First-principles data

β-Ag2MoO4
functional: derived from the RPA on formation and cohesion (on r2SCAN's orbitals)
formation energy per oxygen atom in the random phase approximation: -2.08 eV

Si(CN2)2 (Pn-3m, No. 224), (221)-oriented surface
functional: r²SCAN
remark: may be polar
surface energy γ: 1.2 J/m^2

CaSbF5 (Pbcm, No. 57)
functional: r²SCAN
modulus of rigidity: 25 GPa
Young's modulus: 66 GPa

La2InGa2 (P4/mbm)
functional: r²SCAN
enthalpy of formation: -0.7 eV per atom

calcium platinum silicide Ca2Pt6Si3 (P-62m, No. 189)
functional: r²SCAN
compression modulus: 147 GPa

indium vanadium oxide InV3O9 (C2/c, No. 15)
functional: r2SCAN+U
compression modulus: 33 GPa

Ti7Sn3H2 (Cmmm)
functional: r²SCAN
cell volume per atom: 15 Å³/atom

neptunium plutonium boride NpPuB4 (P6/mmm, No. 191)
functional: r²SCAN
D_calc: 12.58 g/cm^3
energy above the convex hull of competing phases: 13 meV/atom
E_coh per atom: 5.91 eV per atom
density of states at the Fermi level: 0.52 per eV per atom

Zr3SiO8 (I-42m, No. 121)
functional: r²SCAN
compression modulus: 228 GPa

antiperovskite Sc3InN
functional: the RPA on formation and cohesion (on r2SCAN's orbitals)
E_coh (RPA): 4.97 eV per atom

MgBe2Se3 (Cmc21), (100) surface
functional: r²SCAN
surface energy γ: 0.4 J/m^2

zinc selenide ZnSe2 (P-42_1m, No. 113)
functional: r²SCAN
cell volume per atom: 26 Å³/atom

potassium sodium cadmium oxide KNaCdO2 (C2/c, No. 15)
functional: AFQMC on cohesion (with the RPA's size correction)
E_coh (AFQMC): 3.05 eV per atom
ratio of the correlation contribution to the total cohesive energy: 50.4 %

calcium iron hydride Ca2FeH6 (Fm-3m, No. 225)
functional: HSE
calculated smallest direct gap: 3.91 eV

silver magnesium gallium selenide AgMgGaSe3 (Cm, No. 8)
functional: r2SCAN+rVV10
compression modulus: 56 GPa

hollandite-type KV4O8
functional: r²SCAN
site magnetic moment (max.): 0.99 Bohr magnetons
magnetization: 0.41 T
magnitude of the spin polarization at the Fermi level: 100 %
energy change from FM to the most stable non-FM ordering: 16 meV per magnetic atom

KBi5S8 (C2/m)
functional: HSE
cell volume per atom: 29 Å³/atom

Tl4Ni7(PO4)6 (Cm, No. 8)
functional: r2SCAN+U
compression modulus: 100 GPa

K2NaAlO3 (Cmme)
functional: r²SCAN
cell volume per atom: 15 Å³/atom

lead bismuth telluride PbBi4Te7 (P-3m1, No. 164), (10-14)-oriented surface
functional: r2SCAN+rVV10
surface energy γ: 0.4 J/m^2

scandium manganese silicide ScMnSi (P-62m, No. 189)
functional: r²SCAN
compression modulus: 97 GPa

Cd3ZnTe4 (I-42m)
functional: HSE06, with r2SCAN's spin-orbit correction
calculated absorber band gap in the cell: 1.45 eV

kagome Fe3Sn2 (R-3m, No. 166), (10-11)-oriented surface
functional: r2SCAN+rVV10
surface energy γ: 1.3 J/m^2

TaN (P-62m)
functional: r2SCAN+DMFT at 600 K
proportion of states on the magnetic ions at the poorer edge of the DMFT band gap, defined as 0 if the gap is absent or set by a broad band: 0.00 %

orthorhombic MgGeN2 (Pna21), (100) surface
functional: r2SCAN+rVV10
surface energy γ: 2.0 J/m^2

Te3Se (C2/m, No. 12), (111)-oriented surface
functional: r2SCAN+rVV10
surface energy γ: 0.2 J/m^2

magnesium vanadium oxide Mg4VO5 (R-3m, No. 166), double counting: following, bands: r2scan, kelvin: 600
functional: r2SCAN+DMFT at 600 K, paramagnetic
DMFT band gap in the paramagnetic phase: 3.31 eV
largest long-lived local moment along one axis in paramagnetic DMFT: 2.89 Bohr magnetons
largest equal-time local moment along one axis in DMFT: 2.96 Bohr magnetons

rubidium scandium sulfide RbScS2 (R-3m, No. 166)
functional: r²SCAN
D_calc: 3.32 g/cm^3
energy above the convex hull of competing phases: -44 meV/atom
E_coh per atom: 4.67 eV per atom

Eu3Pd3ZnAs4 (Pmmm)
functional: r²SCAN
modulus of rigidity: 37 GPa
Young's modulus: 96 GPa

CaAsP2 (P-1)
functional: the RPA on formation and cohesion (on r2SCAN's orbitals)
E_coh (RPA): 3.43 eV per atom

Fe-Ni compound Fe2Ni3 (C2/m, No. 12)
functional: r²SCAN
net magnetic moment μ: 1.6 Bohr magnetons per atom
measured: Fe0.4Ni0.6 (alloy, Fm-3m): saturation moment per atom = 1.45 μB

juangodoyite Na2Cu(CO3)2
functional: a test of r2SCAN+rVV10's magnetic order (no splitting calculated)
remark: not an altermagnet
HSE06 mean altermagnetic band splitting: 0.000 eV